First-principles data

Q: What does r2SCAN+rVV10 give for methylsilane adsorbed on a-Si3N4 with an areal density of 4.3 per nm² for NH2 and 4.3 per nm² for NH (1.16 nm² cell) (remark: not checked against measurements; one patch of a glass that a learned potential made; the slab has a lower form)?
A: The energy of molecular adsorption, with negative values meaning bound is -0.40 eV.

Task: estimate the rev-vdW-DF2//r2SCAN+rVV10 result for tricarbonyl(trimethylenemethane)ruthenium adsorbed on a full inhibitor layer of 1-hexyne (bound by BuCCH → C6H9* + ½ H2; 6.3 per nm²) on clean Ru(0001) (1.57 nm² cell) (remark: not checked against measurements).
Answer: energy of molecular adsorption, with negative values meaning bound -0.31 eV

Task: estimate the r2SCAN+rVV10 result for WCl5 adsorbed on a full inhibitor layer of bis(dimethylamino)dimethylsilane (bound by SiMe2(NMe2)2 + H* → SiC4H12N* + C2H7N; 2.1 per nm²) on amorphous SiO2 with 4.1 OH per nm² (1.45 nm² cell) (remark: not checked against measurements; one patch of a glass that a learned potential made; the slab has a lower form).
Answer: energy of molecular adsorption, with negative values meaning bound -1.11 eV

Q: What does rev-vdW-DF2//r2SCAN+rVV10 give for dichlorobis(cyclopentadienyl)hafnium adsorbed on a full inhibitor layer of bis(dimethylamino)dimethylsilane (bound by SiMe2(NMe2)2 → SiC4H12N* + C2H6N*; 1.3 per nm²), less one molecule per cell, on clean W(110) (1.48 nm² cell) (remark: not checked against measurements)?
A: The energy of molecular adsorption, with negative values meaning bound is -1.66 eV.

Task: estimate the rev-vdW-DF2//r2SCAN+rVV10 result for 1,3-dimethylimidazol-2-ylidene adsorbed on amorphous Al2O3 with 7.2 OH/nm² (1.11 nm² cell) (remark: not checked against measurements; one patch of a glass that a learned potential made; the slab has a lower form).
Answer: energy of molecular adsorption, with negative values meaning bound -1.80 eV

Task: estimate the optB88-vdW//r2SCAN+rVV10 result for ethanethiol adsorbed on amorphous HfO2 with 6.7 OH/nm² (1.19 nm² cell) (remark: not checked against measurements; one patch of a glass that a learned potential made).
Answer: energy of molecular adsorption, with negative values meaning bound -0.98 eV